Compound  System  Theory  Remark  NQCC C_Q for ¹⁷O [MHz]  Quadrupole asymmetry parameter η
amorphous InGaZnO4 (cooled at 270 K/ps)  O atom (bonded to 2 In and 1 Zn; to 2 In and 2 Zn without the defect; 3.78 Å from the defect) at an O vacancy holding two H (charge +2; as one H on metal and a hydroxyl; the missing O was bonded to 2 Ga and 1 Zn; nearest metals Ga at 1.8 Å, Zn at 1.9 Å, Ga at 2.4 Å, In at 2.8 Å and Zn at 3.6 Å)  DFT (r2SCAN)  such values missed their lab check; a learned potential made the glass; includes a lasting rearrangement of the glass  4.63  0.20